Task: estimate the G0W0@r2SCAN (with r2SCAN's spin-orbit coupling added) result for PdSiSe (Pca21).
Answer: theoretical G0W0+SOC direct band gap 1.10 eV and lowest direct bandgap relative to the fundamental bandgap (one-shot GW with spin-orbit interaction) 0.47 eV